| crystal | system | functional | remark | result |
|---|---|---|---|---|
| MoBr4 adsorbed on Mo(110) already carrying 8.0 N adatoms per square nanometre | A = 1.12 nm² | rev-vdW-DF2 | the layer rearranges into a higher form than its reference, and a lower one may exist; an adsorbed state may be short-lived; it may split as it lands | shortest bond from adsorbate Mo to surface Mo 2.68 Å; nearest surface Mo distance from adsorbate Br 2.70 Å; max. Mo-Br bond length (adsorbate) 2.84 Å |
| Mo(HCl)(NH)Cl4 on Mo/N-terminated β-Mo2N(001) | - | rev-vdW-DF2 | - | shortest bond from adsorbate Mo to surface Mo 2.67 Å; nearest surface Mo distance from adsorbate Cl 2.43 Å; nearest surface Mo distance from adsorbate N 2.06 Å; max. Mo-Cl bond length (adsorbate) 2.70 Å; Cl–H bond distance in the adsorbate 1.40 Å; Mo–N bond distance in the adsorbate 2.02 Å |